Calculated properties

trigonal lithium manganese iridium oxide LiMnIrO₆ (P312)
functional: HSE06
remark: doubtful
theoretical electronic band gap: 0.00 eV

tetragonal Ge₅Si₃ (P4̄m2)
functional: LDA
theoretical electronic band gap: 0.33 eV

monoclinic C₁₈H₁₀Cl₂N₂O₄ (P2₁/c), 3 GPa
functional: r2SCAN+D3(BJ)
theoretical electronic band gap: 0.00 eV

trigonal mercury zinc telluride HgZnTe₂ (P3m1)
functional: vdW-DF2
theoretical electronic band gap: 0.00 eV

monoclinic Ga₂SeSTe (Cc)
functional: B1WC
theoretical electronic band gap: 2.79 eV

cubic intermetallic V₃Fe (Pm3̄n)
functional: PBEsol+DMFT
theoretical electronic band gap: 0.00 eV

triclinic titanium tantalum molybdenum carbide Ti₂TaMoC₃ (P1̄), (010) in-plane biaxial strain of +1%, no out-of-plane cell relaxation
functional: HSE06
theoretical electronic band gap: 0.00 eV

orthorhombic titanium tin telluride TiSnTe₄ (Cmc2₁)
functional: BEEF-vdW
remark: doubtful: the gap is so narrow that the bands may be crossed or inverted
theoretical electronic band gap: 0.02 eV

cubic NaSbF₆ (sodium hexafluoroantimonate) (Fm3̄m)
functional: PBEsol
theoretical electronic band gap: 5.02 eV

Cu2TeBr6 (R-3)
functional: RS-DDH
theoretical electronic band gap: 2.17 eV

monoclinic AuAsO₂ (C2/m)
functional: PBEsol
theoretical electronic band gap: 0.80 eV

Ca3RuS6 (R-3c), on the lattice of Sr3RuS6
functional: PBEsol
theoretical electronic band gap: 0.00 eV

hexagonal intermetallic ReNi₇ (P6̄m2)
functional: HSE06
theoretical electronic band gap: 0.00 eV

Sr6AsP2At3 (C2/m), +2% uniaxial strain along [100]
functional: HSE06
theoretical electronic band gap: 2.19 eV

tetragonal MgGe₅O₆ (P4mm), 3 GPa
functional: PBE0@PBE
theoretical electronic band gap: 2.08 eV

rhombohedral PbGe₃Te₄ (R3m)
functional: HSE06
theoretical electronic band gap: 0.87 eV